Computed values

Q: What does HSE06 hybrid DFT give for a Si vacancy near the interface of nitrided SiO2 on Si(110) (site with 4 bonded Si neighbours, 8.4 Å into Si from interface 1) (remark: one site in one model; this method missed its lab check)?
A: The effective U for charge state +1 is 0.16 eV, the effective U for charge state 0 is 0.69 eV and the effective U for charge state -1 is 0.06 eV.

Task: estimate the r2SCAN meta-GGA result for a Zn atom (with a share of the trapped electrons; neighbours O at 1.93, 1.98 and 2.05 Å; nearest metal In at 2.63 Å; 2.48 Å from the defect) at interstitial H (charge -1; as a hydroxyl; nearest metals Zn at 2.5 Å, Zn at 2.5 Å, In at 2.6 Å, In at 2.9 Å and In at 3.1 Å) in amorphous indium zinc oxide with an atomic In:Zn ratio of 1:1 (remark: not checked against measurements; a learned potential made the glass; it may ionize in a larger cell; metals trap two of the electrons, and in HSE06 such forms are almost never as stable as charge +1; includes a lasting rearrangement of the glass; without the cell's charged background, about 0.2 eV higher per unit of positive charge; with the core hole its sign may differ).
Answer: initial-state zinc 1s core-electron binding energy minus its mean value in the film without defects 0.60 eV and initial-state Zn 1s core-level shift (CLS) from the same atom's binding energy in the pristine structure 0.83 eV

Q: What does binary-encounter-Bethe (BEB) theory on G0W0 levels//ωB97X-D3(BJ) give for gaseous SnMe(OMe)3 (name: trimethoxo(methyl)tin) (remark: this method missed its lab check)?
A: The maximum total electron ionization cross section σ$_{max}$ is 21.3 Å².

Q: What does HSE06 ΔSCF on r²SCAN geometries give for a Ga atom (with a share of the trapped electrons; neighbours O at 1.85, 1.92 and 1.92 Å; nearest metal In at 2.57 Å; 5.11 Å from the defect) at an O vacancy holding one H (charge -1; as H on metal; the missing O was bonded to 1 In and 3 Ga; nearest metals Ga at 1.4 Å, Ga at 2.0 Å, Ga at 2.3 Å, In at 3.1 Å and Ga at 3.3 Å) in amorphous indium gallium oxide with an atomic In:Ga ratio of 1:2 (remark: not checked against measurements; a learned potential made the glass; metals trap two of the electrons, and in HSE06 such forms are almost never as stable as charge +1; without the cell's charged background, about 0.2 eV higher per unit of positive charge)?
A: The core-electron binding energy shift ΔCEBE of Ga 2p from the Ga mean in the defect-free film is -0.67 eV.